Calculations on an H atom (neighbours In at 1.82 Å (which has 4 O), In at 2.10 Å (6 O); nearest O at 2.42 and 2.65 Å) at interstitial H (charge -1; as H on metal; nearest metals In at 1.8 Å, In at 2.1 Å, In at 2.7 Å, Zn at 3.1 Å and Zn at 3.4 Å) in amorphous In-Zn oxide (In:Zn = 2:1) with DFT (r2SCAN) (remark: such values missed their lab check, which had only other elements; a learned potential made the glass; usually not the lowest form at this charge) yield a quadrupole coupling C_Q of ²H of 0.041 MHz and a field-gradient asymmetry η of 0.64. With ωB97X-D3(BJ), we obtain for gaseous TiCl(NH2)3⁻ (doublet, anion of: triamidochlorotitanium) a zero-point energy of 2.005 eV.